| Crystal | System | Functional | Bond distance of the new Hf-S bond in the product state [Å] |
|---|---|---|---|
| α-cristobalite SiO$_2$(101) surface with a single-silanol density of 4.9 nm⁻² | reaction O-Hf(C5H5)(NMe2)2* + H2S → O-Hf(C5H5)(NMe2)(SH)* + HNMe2 (co-reactant's ligand exchange; following O-H* + HfCp(NMe2)3 → O-Hf(C5H5)(NMe2)2* + HNMe2; the grafted Hf is bonded to one O of the surface), lateral cell area of 1.63 nm² | r2SCAN+rVV10 | 2.45 |